At the rev-vdW-DF2//r2SCAN+rVV10 level, the reaction O(surface) + H2S(g) → S(surface) + H2O(g) on rearranged form of bare monoclinic HfO2(001), after replacing 5.7 O per nm² by S (A = 1.05 nm² per surface cell) (remark: not checked against measurements; a rebuilt layer, which a real surface needn't reach) shows a mean differential reaction energy over the range from zero to this coverage of -0.02 eV and a mean reaction energy between 2.8 nm⁻² and this coverage of 0.17 eV.

At the PBEsol level, an isolated 0.9 nm thick (111) slab of Pt (Fm-3m) (4-layer slab at 300 K, current in the [10-1] direction) (remark: not checked against measurements) shows a G_ball/W (ΔEF = -0.2 eV) of 21.8 G₀/nm, a G_ball/W (ΔEF = -0.1 eV) of 21.5 G₀/nm, a G_ball/W (ΔEF = +0.1 eV) of 18.6 G₀/nm and a G_ball/W (ΔEF = +0.2 eV) of 17.2 G₀/nm.

According to harmonic transition-state theory on rev-vdW-DF2, *RhCl(PF3)2 + *AlCl3 → *Rh(PF3)2 + *AlCl4 on the mixed Al/Rh-terminated RhAl(110) surface (remark: this method missed its lab check on barriers; only an estimate, as no saddle converged; further bonds break past the saddle) has a log10(kf/s⁻¹) at 200 °C, per site at unit coverages of 3.6, a log10(kf/s⁻¹) at 300 °C, per site at unit coverages of 5.1, a log10(kf/s⁻¹) at 400 °C, per site at unit coverages of 6.1 and a log10(k_rev/s⁻¹) at 300 °C, per site at unit coverages of 1.6.

At the r2SCAN-D4//ωB97X-D3(BJ) level, the addition reaction VOCl3 + SiH4 → VH(SiH3O)Cl3 in the gas phase (remark: not checked against measurements) shows an enthalpy of activation at 298 K (singlet pathway, from separated reactants) of 98.9 kJ mol⁻¹.

According to CCSD(T)-corrected RPA+rSE//r2SCAN+rVV10, HF adsorbed on α-cristobalite SiO2(101) with 2.4 OSiMe3 and 2.4 OH per nm² (coverage 0.61 per nm², intact) (remark: not checked against measurements; one of several forms of this termination) has an adsorption energy (negative if bound) of -0.56 eV.

According to r²SCAN, a freestanding [111]-oriented nanowire, 0.75 nm in diameter, of Al (Fm-3m) (19 atoms/cell) has a density of states at the Fermi level of 0.275 states/(eV atom).

At the rev-vdW-DF2 level, the reaction Ni(tmeda)Cl2* + SiI3* → Ni(tmeda)Cl* + SiClI3* on Si-terminated NiSi2(111) (tmeda: tetramethylethylenediamine) (remark: this method puts whole depositions too far uphill) shows a ΔEr (each adsorbed species calculated separately) of -0.54 eV.

According to ωB97M-V/SMD//B3LYP-D4, the aqueous cleavage of the Si-N bond of Si(NH2)3-NH2 (a cluster model of silicon nitride) by water (helped by H3PO4) (3 further explicit waters, etchant at 1 mol/L, associative path) (remark: this method missed its lab check; the change with temperature is unreliable; ωB97M-V's Si-N barriers are far below those from measured etch rates) has a Gibbs free energy of activation ΔG‡ at 80 °C for the greatest climb from the reactants or any previously reached minimum of 40.3 kJ mol⁻¹ and a Gibbs free energy of activation ΔG‡ at 160 °C for the greatest climb from the reactants or any previously reached minimum of 44.4 kJ mol⁻¹.